Calculated properties

A (100) slab of scandium rhodium germanide Sc4Rh7Ge6 [Im-3m, No. 229] was studied in DFT (r2SCAN), where its surface energy equals 1.95 J/m². Within DFT (r2SCAN), BaZnOTe [Cmcm, No. 63] is found to have a mass density of 6.08 g/cc, a ΔE vs. competing phases of 92 meV atom⁻¹ and a cohesive energy of 3.94 eV atom⁻¹. Within r²SCAN+rVV10, the cesium praseodymium selenide CsPrSe2 [R-3m, No. 166] is found to have a ΔHf of -2.02 eV atom⁻¹. Within RPBE, a (14-50) slab of La-Pd compound La3Pd4 [R-3, No. 148] (remark: on (14−50), next to La and Pd) is found to have an E_ads(dissociated O2, adjacent fragments, RPBE) of -7.55 eV. Within r²SCAN+rVV10, the barium lead sulfide Ba3Pb2S7 [P21/c, No. 14] is found to have a mass density of 4.95 g/cc, a ΔE vs. competing phases of 139 meV atom⁻¹ and a cohesive energy of 4.21 eV atom⁻¹. Within r²SCAN+rVV10, the niobium bromide NbBr2 [C2/m, No. 12] is found to have a maximum atomic magnetic moment μ_max of 0.22 Bohr magnetons and a Js of 0.00 T. BiAlTeO6 [P312, No. 149] was studied in DFT (PBEsol), where its compression modulus equals 148 GPa. Interstitial lithium (Li(i)) in magnesium indium nitride MgIn2N2 [R-3m, No. 166] was studied in a hydrogen-like model (on r²SCAN's band mass) (remark: a hydrogen-like estimate), where its donor transition level below the conduction band minimum equals 0.00 eV and its deepest defect energy level (above the VBM or below the CBM, whichever is closer) equals 0.00 eV.